First-principles data

Q: What does r2SCAN with HSE06 band edges give for S_Zn in Sc₂ZnS₄ thiospinel (remark: further charges may be stable)?
A: The transition level above valence band (+2/+1) is 0.19 eV, the transition level below conduction band (+2/+1) is 1.38 eV, the transition level above valence band (+1/0) is 0.42 eV and the transition level below conduction band (+1/0) is 1.15 eV.

Q: What does r2SCAN with HSE06 band edges give for N on Ga's site in GaAlN2 (Pmc21)?
A: The transition level above valence band (+2/+1) is 0.92 eV, the transition level below conduction band (+2/+1) is 3.46 eV, the transition level above valence band (+1/0) is 2.21 eV, the transition level below conduction band (+1/0) is 2.16 eV, the transition level above valence band (0/-1) is 2.33 eV and the transition level below conduction band (0/-1) is 2.05 eV.